Ni (Fm-3m), Cr migration by the vacancy mechanism, path: the lowest for long-range travel, on Ni's site, paired with a vacancy of Ni; RPBE (remark: a rival form or path lies close; this method missed its lab check); lowest principal value of the migration dipole tensor, P_saddle − ⟨P_ground⟩ with the ground state averaged over its orientations (positive when it dilates the lattice) -1.0 eV; middle principal value of the elastic dipole difference between the transition state and the orientational average of the ground state, positive for expansion -0.2 eV; highest principal value of the activation elastic dipole tensor (saddle point minus orientation-averaged ground state, positive for expansion) 7.4 eV